{"formula": "clean TiN (100) facet", "case": "reaction [CH3S]* + Ru(tmm)(CO)3 → [CH3S]Ru(tmm)(CO)2* + CO (Ru(tmm)(CO)3 = tricarbonyl(trimethylenemethane)ruthenium) at a full inhibitor layer of methanethiol (bound by MeSH → CH3S* + ½ H2; 6.2 per nm²), 1.78 nm² cell, gas at 10 Pa", "xc": "transition-state theory on optB88-vdW//r2SCAN+rVV10", "remark": "not checked against measurements; an unconfirmed saddle; with estimated vibrations", "Arrhenius activation energy of the reaction from the adsorbed state (250 °C) [eV]": 1.76, "log10 of the rate constant of the reaction from the adsorbed state in s⁻¹ (250 °C)": -5.7, "log10 of the reaction probability per collision (250 °C)": -18.9}
{"formula": "Li2AgPb", "sg": "F-43m", "case": "r2SCAN structure", "xc": "HSE06 + Boltzmann transport with a constant mean free path", "remark": "the same calculation in r2SCAN missed its lab check", "apparent carrier density from the size of the mean Hall coefficient at 295 K [×10²² cm⁻³]": 2.62, "Hall mobility at 295 K per nm of mean free path [cm²/(V s)]": 1.85}
{"formula": "single Zn atom on freestanding monolayer 1H-MoSe2 with one Mo and three adjacent Se atoms removed from the upper face", "xc": "r2SCAN+rVV10", "remark": "not checked against measurements; leaving the opening costs more", "barrier to pass through the sheet from where it lands (from above) [eV]": 0.19, "barrier to pass through the sheet from where it lands (from below) [eV]": 0.07}
{"formula": "conversion of Mo(NH)F3* and H* to Mo(NH)F2* and HF* on the mixed Mo–N termination of β-Mo2N(001)", "xc": "optB88-vdW//rev-vdW-DF2", "remark": "this method puts whole depositions too far uphill", "reaction energy (each species adsorbed separately) [eV]": 1.91}
{"formula": "amorphous WO3 slab with a surface OH density of 4.1 per nm², modeling the native oxide on tungsten", "case": "reaction OH* + Hacac → acac* + H2O (Hacac = acetylacetone (enol)), 1.46 nm² cell, gas at 10 Pa", "xc": "transition-state theory on optB88-vdW//r2SCAN+rVV10", "remark": "r2SCAN+rVV10 missed its lab check on sticking probabilities; one patch of a glass that a learned potential made; with estimated vibrations", "Arrhenius activation energy of the reaction from the adsorbed state (250 °C) [eV]": 1.34, "log10 of the rate constant of the reaction from the adsorbed state in s⁻¹ (250 °C)": 0.1, "log10 of the reaction probability per collision (250 °C)": -8.6}
{"formula": "single MoSe2 sheet on a polar monolayer In2S3 substrate of the α-In2Se3 structure type", "case": "2×2 on √3×√3 cells, rotated by 30°, the polar layer strained to fit, the polar layer's dipole towards MoSe2, which lies on its fourfold side", "xc": "rev-vdW-DF2", "remark": "not checked against measurements", "valence band maximum relative to the vacuum above [eV]": -5.538, "conduction band minimum relative to the vacuum above [eV]": -4.318}
{"formula": "gas-phase reaction WCl5(NiPr2) → WCl5 + NiPr2", "xc": "a collision-limit estimate on CCSD(T)//PBE0-D3(BJ)", "remark": "not checked against measurements; spin-orbit coupling is treated only roughly", "log10 of an upper bound on the high-pressure rate constant in s⁻¹ (200 °C)": -0.6, "log10 of an upper bound on the high-pressure rate constant in s⁻¹ (300 °C)": 3.1, "log10 of an upper bound on the high-pressure rate constant in s⁻¹ (400 °C)": 5.6}
{"formula": "pristine bixbyite In2O3(111) surface", "case": "ligand transfer O* + BBr3 → O-BBr2* + Br*, which hands Br to a top In atom (originally bonded to 5 O), 1.78 nm² cell", "xc": "r2SCAN+rVV10", "remark": "the saddle covers only a later part of the step", "zero-point correction to the activation barrier (from the adsorbed state) [eV]": 0.00, "zero-point correction to the transition-state energy (relative to the separated reactants) [eV]": 0.03}
{"formula": "amorphous 1:1:2 indium-gallium-zinc oxide", "case": "Zn atom (neighbours O at 1.89, 1.89 and 1.98 Å; nearest metal Zn at 2.65 Å; 4.63 Å from the defect) at an O vacancy holding one H (charge 0; as H on metal; the missing O was bonded to 1 In, 1 Ga and 2 Zn; nearest metals Zn at 1.9 Å, Ga at 2.0 Å, In at 2.1 Å, Zn at 2.3 Å and Zn at 3.4 Å)", "xc": "r2SCAN", "remark": "a learned potential made the glass; it may ionize in a larger cell; this form is never the stable one in HSE06", "net s spin on the atom (in its PAW sphere) [electrons]": 0.017, "net p spin on the atom (in its PAW sphere) [electrons]": 0.026, "net d spin on the atom (in its PAW sphere) [electrons]": 0.013}
{"formula": "gaseous Ti(NH2)(NMe2)2⁻", "case": "triplet, anion of: amidobis(dimethylamido)titanium", "xc": "PBE0-D3(BJ)//ωB97X-D3(BJ)", "remark": "the singlet is spin-contaminated, so the true gap may differ much; a ground state's spin is unsure; the ion is at best metastable", "electronic energy of the singlet relative to the triplet [eV]": 0.16}
{"formula": "ionization equilibrium [YF3(H2O)4] + H2O ⇌ H⁺ + [YF3(OH)(H2O)4]⁻ in water", "xc": "PBE0-D3(BJ)/SMD//B3LYP-D4 with 12 explicit outer waters", "remark": "the same calculation in ωB97M-V/SMD missed its lab check; the method's mean absolute error on like measurements is 2.2 log units", "pKa at 25 °C": 11.5}
{"formula": "elementary step cyclo[CH(SiCl2)CHCHCHCH]* → cyclo[CH(SiCl)CHCHCHCH]* + Cl* on the Ni/Si-terminated NiSi(111) surface", "xc": "rev-vdW-DF2", "remark": "this method missed its lab check", "activation barrier from the adsorbed reactant [eV]": 0.24}
{"formula": "Si(100)-(2×1), with one OH and one H on each dimer, and every OH on the same side of the row", "case": "surface O atom (bonded to H and Si, and to In of the adsorbate; donating an H bond to O; level with the adsorbate-free surface's top heavy atom) beside intact adsorbed InMe3, coverage 0.85 per nm²", "xc": "PBEsol ΔSCF on r2SCAN+rVV10 geometries", "remark": "its lab check passed, but had no case like this", "core-level O 1s binding energy (from the vacuum level of the adsorbate-free surface, calibrated to one measured line) [eV]": 536.76}
{"formula": "a 3-atom Al cluster on monolayer h-BN", "case": "lowest flat-lying form", "xc": "r2SCAN+rVV10", "shortest Al-Al distance within the cluster [Å]": 2.50, "shortest distance to a surface N atom [Å]": 3.82, "net Bader charge on the cluster [e]": 0.08, "net Hirshfeld spin moment on the cluster [μB]": 0.9, "adhesion energy against the free cluster frozen in this shape (positive if bound) [eV]": 0.33}
{"formula": "W in place of one Si atom 5.1 Å below the Si-terminated C49-TiSi2(021) surface", "case": "axes a < c < b", "xc": "r2SCAN+rVV10 on rescaled rev-vdW-DF2 geometries", "remark": "the same calculation in rev-vdW-DF2 missed its lab check on pure metals; the real surface would probably be partly covered by its own adatoms", "substitution energy (W taken from solid W, Si returned to solid Si) [eV]": 2.74}
{"formula": "dissociation of adsorbed CH3C(CH2)CH3 into adsorbed CH3C(CH2)CH2 and H on Ru(0001)", "xc": "rev-vdW-DF2", "remark": "this method missed its lab check", "activation barrier from the adsorbed reactant [eV]": 0.54, "energy of the transition state relative to the gas-phase reactant [eV]": -0.94}
{"formula": "bare W(110)", "case": "(cyclopentadienyl)trimethoxohafnium adsorbed on a full inhibitor layer of butanethiol (bound by BuSH → C4H9* + S* + ½ H2; 2.7 per nm²), 1.48 nm² cell", "xc": "optB88-vdW//r2SCAN+rVV10", "remark": "not checked against measurements", "molecular adsorption energy (negative if bound) [eV]": -1.06}
{"formula": "3C-SiC:B (F-43m, 0.926% of Si sites, [B] = 4.5×10²⁰ cm⁻³)", "case": "periodic array of neutral dopants, at the undoped r2SCAN lattice, no spin-orbit coupling", "xc": "r2SCAN", "remark": "the same calculation in HSE06 missed its lab check", "calculated change in the band gap on doping (between the host-like band edges) [eV]": -0.031}
{"formula": "monoclinic hafnium dioxide", "case": "As_O defect, on the O site with 3 Hf neighbours at a mean 2.08 Å, net spin 0 μB at charge +1 and 1 μB at charge 0", "xc": "r2SCAN + one-dimensional multiphonon theory with HSE06 coupling", "remark": "it has rearranged away from the named sites; a lower electronic state was found; one charge is never the lowest (negative U); from an extrapolated curve; near or past the s-wave limit, so it only shows fast capture; depends on where the coupling is taken; such values missed their lab check badly, and real capture can be far faster", "direct multiphonon capture cross-section at 300 K (electron capture at charge +1) [cm²]": 1.3e-13}
{"formula": "F atom loss from gaseous AsOF2 to form AsOF", "xc": "CCSD(T)//ωB97X-D3(BJ)", "remark": "not checked against measurements", "bond dissociation energy at 0 K [eV]": 2.37}
{"formula": "Ge (germanium)", "case": "B_i defect, charge +1, no free-carrier scattering", "xc": "PBEsol (partly with r2SCAN force constants) + T-matrix and Boltzmann transport", "remark": "the same calculation in r2SCAN missed its lab check on dopants that give free carriers; from a small supercell, whose images affect the defect strongly; the host's gap nearly or wholly closes in this functional; the force constants are rough", "threshold defect concentration (lowering the lattice thermal conductivity at 300 K by 10%) [cm⁻³]": 1.8e+19, "threshold defect concentration (lowering the lattice thermal conductivity at 300 K by 50%) [cm⁻³]": 5.1e+20}
{"formula": "gadolinium-doped Hf0.5Zr0.5O2 in the polar Pca2_1 phase, Gd on 6.25% of cation sites with compensating V_O on 1.56% of O sites", "case": "(111) film at -3% biaxial strain, one quasi-random Hf15Zr15Gd2O63 cell, single domain, axis 1 the long one and 3 along the polarization as counted from fluorite", "xc": "r2SCAN+rVV10", "remark": "not checked against measurements", "piezoelectric constant d33,f of a clamped film (along its normal) [pm/V]": -5.68}
{"formula": "NH2/NH-terminated amorphous Si3N4 (4.3 NH2/nm², 4.3 NH/nm²)", "case": "reaction RuCpEt(CO)2 → Ru(C5H5)Et(CO)* + CO (RuCpEt(CO)2 = dicarbonyl(cyclopentadienyl)(ethyl)ruthenium) at a full inhibitor layer of acetic acid (bound by AcOH + NH2* → C2H3O2* + NH3; 4.3 per nm²), less one molecule per cell,, 1.16 nm² cell", "xc": "HSE06-D3(BJ)//r2SCAN+rVV10", "remark": "not checked against measurements; an unconfirmed saddle; its edge-sharing tetrahedra may be unusually reactive; one patch of a glass that a learned potential made; the slab has a lower form", "transition-state energy (relative to the separated reactants) [eV]": 1.60, "activation barrier (from the adsorbed state) [eV]": 2.46, "shift of the transition-state energy by the inhibitor (inhibited less uninhibited surface, each at its best site) [eV]": 0.27}
{"formula": "low-density a-InGaZnO4 (ρ = 4.75 g/cm³)", "case": "Ga atom (neighbours O at 1.82, 1.84, 1.86 and 1.86 Å; nearest metal In at 2.95 Å; 3.3 Å from the defect) at an O vacancy holding one H (charge 0; as H on metal; the missing O was bonded to 2 In and 1 Ga; nearest metals Ga at 1.6 Å, In at 2.3 Å, In at 3.2 Å, Ga at 3.3 Å and In at 3.6 Å)", "xc": "LAK on r2SCAN geometries", "remark": "not checked against measurements; a learned potential made the glass; the isotropic part lacks core polarization; this form is never the stable one in HSE06", "isotropic ⁶⁹Ga hyperfine coupling [MHz]": 75.8, "principal ⁶⁹Ga hyperfine value (smallest in size) [MHz]": 70.5, "principal ⁶⁹Ga hyperfine value (middle in size) [MHz]": 70.9, "principal ⁶⁹Ga hyperfine value (largest in size) [MHz]": 85.9}
{"formula": "CaF2 (calcium fluoride)", "sg": "Fm-3m", "case": "O_i defect, with the pure elements as reservoirs", "xc": "HSE06", "remark": "a lower state may be missing; not checked against measurements", "formation energy with Fermi level at valence band top (charge +2) [eV]": 1.31, "formation energy with Fermi level at valence band top (charge +1) [eV]": 1.94, "formation energy with Fermi level at valence band top (charge 0) [eV]": 3.62}
{"formula": "dissociation of adsorbed SiHI3 into adsorbed SiHI2 and I on Cu(111)", "xc": "rev-vdW-DF2", "remark": "this method missed its lab check; it probably has a faster way to split; a reactant or product has no intact minimum", "activation barrier from the adsorbed reactant [eV]": 0.02, "energy of the transition state relative to the gas-phase reactant [eV]": -0.85}
{"formula": "amorphous SiO2 with 4.1 OH per nm²", "case": "reaction O-H* + MoCl5 → O-MoCl4* + HCl at a full inhibitor layer of 1,3-diisopropylimidazol-2-ylidene (bound by IiPr + H* → C9H17N2*; 0.7 per nm²), 1.45 nm² cell, gas at 10 Pa", "xc": "transition-state theory on optB88-vdW//r2SCAN+rVV10", "remark": "not checked against measurements; one patch of a glass that a learned potential made; the slab has a lower form; with estimated vibrations", "Arrhenius activation energy of desorption of the gaseous product (400 °C) [eV]": 0.51, "log10 of the rate constant of desorption of the gaseous product in s⁻¹ (400 °C)": 10.5}
{"formula": "gas-phase dissociation SiEtF → SiF + C2H5", "xc": "CCSD(T)//ωB97X-D3(BJ)", "remark": "not checked against measurements", "bond dissociation energy at 0 K [eV]": 3.03}
{"formula": "isolated slab with 5 metal-atom layers built from bulk P21/c Hf0.5Zr0.5O2 in the (111) orientation", "case": "Hf and Zr in alternate planes, 2×1 cell, bare", "xc": "r2SCAN+rVV10", "remark": "not checked against measurements", "mean cation Bader charge in cation layer 1 (counted from the surface, mean of both faces) [e]": 2.62, "mean cation Bader charge in cation layer 2 (counted from the surface, mean of both faces) [e]": 2.66, "mean cation Bader charge in cation layer 3 (counted from the surface, mean of both faces) [e]": 2.66}
{"formula": "amorphous In-Ga-O with In:Ga = 1:1", "case": "In atom (with a share of the trapped electrons; neighbours O at 2.08, 2.09, 2.16 and 2.20 Å; nearest metal In at 2.93 Å; 2.3 Å from the defect) at an O vacancy (charge 0; the missing O was bonded to 2 In and 1 Ga; nearest metals In at 1.8 Å, In at 2.3 Å, Ga at 3.0 Å, Ga at 3.1 Å and Ga at 3.3 Å)", "xc": "r2SCAN", "remark": "such values missed their lab check, which had only other elements; a learned potential made the glass", "quadrupole coupling C_Q of ¹¹⁵In [MHz]": -275, "field-gradient asymmetry η": 0.44}
{"formula": "wurtzite-structured Ga0.67Sc0.33N(0001) thin film with titanium (0001) top and bottom electrodes shorted together", "case": "8 cation planes thick, ordered alloy with zigzag chains of the rarer cation, hcp Ti strained to fit the film, single domain", "xc": "LDA on r2SCAN+rVV10 geometries", "remark": "the same calculation in r2SCAN+rVV10 missed its lab check; an electrode reconstructed; an interface reacted; includes any change in the interface's bonding", "change in the electron barrier on polarization switching (pointing away from the electrode minus toward it) [eV]": -0.55}
{"formula": "amorphous Ga-Zn-O with Ga:Zn = 1:1", "case": "Zn atom (bonded to 4 O at 1.94 to 2.03 Å), defect-free, quenched sample 1", "xc": "r2SCAN with semicore states", "remark": "such values missed their lab check; a learned potential made the glass; the sign means little, as η is near 1", "quadrupole coupling C_Q of ⁶⁷Zn [MHz]": -17.7}